Q: What does r2SCAN meta-GGA give for Se<sub>6</sub>TiVZr (R3) (remark: doubtful: it includes the strain energy of another functional's geometry)?
A: The formation energy is -1.20 eV/atom.

Q: What does r2SCAN meta-GGA give for ordered Mo<sub>0.375</sub>W<sub>0.625</sub> (I-4m2) (in the Nb<sub>3</sub>W<sub>5</sub> lattice)?
A: The calculated E<sub>gap</sub> is 0.00 eV.